{"formula": "GaAl2P2Sb", "sg": "Imm2", "xc": "LAK", "ΔHf [eV/atom]": -0.5}
{"formula": "Co4Cu4MnNiPt2", "sg": "I4/mmm", "xc": "r2SCAN meta-GGA", "ΔHf [eV/atom]": 0.0}
{"formula": "ruthenium monosilicide", "sg": "Pnma", "expt.": "RuSi (phase not stated): formation enthalpy -67 kJ/mol (298 K)", "xc": "HSE06 hybrid DFT", "remark": "doubtful: it includes the strain energy of another functional's geometry", "ΔHf [eV/atom]": -0.7}
{"formula": "AuTe2Y", "sg": "R3m", "xc": "rVV10", "ΔHf [eV/atom]": -0.7}